Simulation summary

crystal, symmetry, case, functional, remark, result, experiment
"CH3/H/N-terminated 3C-SiC(111) (C face, θ = 1/3 each, ε = −0.5%)", -, -, PBEsol, -, grafting energy -0.146 eV per site, -
CoTiS2, P-3m1, -, r2SCAN, -, E_form -1.03 eV atom⁻¹, -
RbRu2P2, I4/mmm, -, PBE, -, average volume per atom 21.9 Å³/atom, -
NH4K3I4, I-43m, -, r2SCAN, -, electronic part of the relative permittivity at the r²SCAN level 3.17, -
Zr4As3Te2, P-3m1, -, PBEsol, -, theoretical density 6.89 g/cc; density of states at the Fermi energy 0.45 per eV per atom, -
Er2Ru2Pb, Cmmm, -, r2SCAN, -, E_form -0.41 eV atom⁻¹, -
"4H-SiC sample with 10^19.3 aluminum impurity atoms per cubic centimeter, grown at an anion share of 1 and a temperature of 1750 °C", -, -, our DFT code (r²SCAN), -, log10 of the hole concentration in cm⁻³ 18.54; common logarithm of the compensating charge per cubic centimetre 13.13; dopant supersaturation -0.747 eV, -
RaBaPt2P2, P2_1, -, r2SCAN, -, net spin moment 0.00 Bohr magnetons per atom, -
ordered Cs0.5Li0.5Cl, P4/nmm, -, r2SCAN, -, average volume per atom 28.7 Å³/atom, -
Y3Ni2Rh2I, P-6m2, -, r²SCAN+rVV10, the magnetic order is undecided, maximum local magnetic moment 0.26 μB; μ_0M_s 0.00 T; magnitude of the spin polarisation P at the Fermi energy 0.0 %; energy of the lowest non-ferromagnetic order relative to the ferromagnetic state -0.5 meV per magnetic atom, -
CsLaSeS, P3m1, -, HSE06, -, "calculated smallest direct band-gap energy Eg,dir 3.47 eV", -
Ba4Bi3, I-43d, (100) facet, PBE, -, ionization potential 2.54 eV, -
Ni3As, Pm-3m, -, PBE, -, theoretical density 8.97 g/cc; energy above the convex hull of competing phases 60 meV atom⁻¹; E_coh 4.45 eV atom⁻¹; density of states at the Fermi energy 1.14 per eV per atom, -
"SiC:N ([N] = 3×10¹³ cm⁻³, ε = +0.15%)", -, -, VASP (PBEsol), -, dopant binding energy EB 45.6 meV; freeze-out temperature Tf 56.2 K, -
"HfO2: monoclinic HfO2 with 4 O added, structure a8d930", -, -, our DFT code (PBEsol), -, relative energy (starting structure = 0) 0.85 eV, -
Bi3InO6, Ia-3, -, r2SCAN, -, net spin moment 0.00 Bohr magnetons per atom, -
"Zn-based ZIF bearing F at ring positions 2, 4 and 5", -, -, our DFT code (PBE-D4), -, refractive index (RI) 1.296; ε(0) 1.97; theoretical density 1.27 g/cc, -
Ti5SiSb2, I4/mcm, -, r2SCAN, -, theoretical density 6.14 g/cc; energy above the convex hull of competing phases -36 meV atom⁻¹; E_coh 4.85 eV atom⁻¹; density of states at the Fermi energy 0.79 per eV per atom, -
CaAl4O7, C2/c, -, r2SCAN, -, theoretical density 2.90 g/cc; energy above the convex hull of competing phases 2 meV atom⁻¹; E_coh 6.34 eV atom⁻¹, density = 2.91 g/cm³ (monoclinic)
BiCuSe2, P6_3mc, -, HSE06, -, "calculated smallest direct band-gap energy Eg,dir 0.75 eV", -
Y(SH)S, P2_1/m, -, r2SCAN, -, E_form -1.57 eV atom⁻¹, -
K2Cu9S6, P1, -, r2SCAN, -, net spin moment 0.00 Bohr magnetons per atom, -
Co5Ir3P4, P-42m, -, PBE, -, E_form -0.47 eV atom⁻¹, -
⅔ CN + ⅓ N on Si(111), -, -, our DFT code (r²SCAN), -, ionization energy I 8.26 eV; electron affinity χ 7.50 eV, -
Bi2HgS4, C2/m, -, r²SCAN+rVV10, -, E_form -0.36 eV atom⁻¹, -
W5B2, Cmmm, (131) facet, r2SCAN, -, specific surface energy 3.33 J m⁻², -
LiGdO2, Pnma, -, r2SCAN, -, maximum local magnetic moment 6.83 μB; μ_0M_s 0.00 T; energy of the lowest non-ferromagnetic order relative to the ferromagnetic state -3 meV per magnetic atom, -
RaNiSi, C2/m, "(110) facet, spin-paired calculation", r2SCAN, -, specific surface energy 0.51 J m⁻², -
Ca3PBrCl2, P4/mmm, -, PBEsol, -, net spin moment 0.00 Bohr magnetons per atom, -
LiMgInF6, P321, "(11-20) surface, against: InP", r²SCAN+rVV10, -, ionization energy (IE) calculated with a semilocal XC functional 10.10 eV; electron affinity (semilocal DFT) 3.86 eV, -
"beryllium-doped GaAs with a dopant concentration of 10^15.4 cm⁻³, annealed at 450 °C after growth at 625 °C, an anion share of 0.5 and a hydrogen partial pressure of 10^−1 bar", -, -, VASP (PBEsol with hybrid band edges), -, log10 of the hole concentration in cm⁻³ 15.40; common logarithm of the compensating charge per cubic centimetre 12.21; dopant supersaturation -1.43 eV, -
YTeBr, Cmcm, -, r²SCAN+D4, -, average volume per atom 35.2 Å³/atom, -